[DFT-LDA] Y5Pb3 [P63/mcm], neutral Pb vacancy, 32-atom cell: density of states within about 0.4 eV of the Fermi level = 0.818 states/eV per atom
[DFT (PBEsol)] monoclinic zirconia(010) surface [P21/c, #14], 5.2-Å-thick slab: ionization energy = 3.8 eV
[PW91] CaMg2Bi2(0001) surface [P-3m1, #164], 15.2-Å-thick slab: computed smallest direct gap = 0.647 eV
[DFT (PBEsol)] rock-salt ZrC [Fm-3m], (001) surface, 14.0 Å film: mean distance to the nearest neighbour = 2.288 Å, distance between the film's outermost nuclei = 11.66 Å, shortest distance between two atoms = 2.228 Å
[HSE06@PBE] barite-type KO4Cl(001) surface, 10.9-Å-thick slab: electron affinity = 1.2 eV
[PBE0@PBE] Ga2AlNP2(010) surface [Cm, #8], 7.3-Å-thick slab: computed band gap = 3.2 eV
[PBE+D3(BJ)] W2S3Se [Cm]: mean spacing of the layers = 6.136 Å
[DFT-LDA] Pb3S2Se(010) surface [Immm, #71], 12.0-Å-thick slab: ionization energy = 4.7 eV